Simulation summary

Formula, Symmetry, System, Method, Remark, "Electronic density of states at the Fermi energy, N(E_F) [states/(eV atom)]"
titanium (Ti), P63/mmc, "unsupported nanowire of diameter 0.61 nm with its axis along [2-1-10], made, 5 atoms/cell", PBEsol on rescaled r2SCAN geometries, partly reconstructed from the ideal cut, 1.30